Computed values

Calculations on the reaction C7H15F3NSi* → CH2* + C6H13F3NSi* at a full inhibitor layer of (dimethylamino)dimethyl(3,3,3-trifluoropropyl)silane (bound by SiMe2(C2H4CF3)(NMe2) → SiC7H15NF3* + ½ H2; 1.9 per nm²) on bare Ru(0001) (1.57 nm² cell) with r2SCAN+rVV10 yield a q_Bader of the reacting Ru atom at the transition state of 0.11 e, a q_Bader of the reacting Si atom at the transition state of 2.71 e, a q_Bader of the reacting C atom at the transition state of -0.99 e and a q_Bader of the reacting N atom at the transition state of -1.40 e.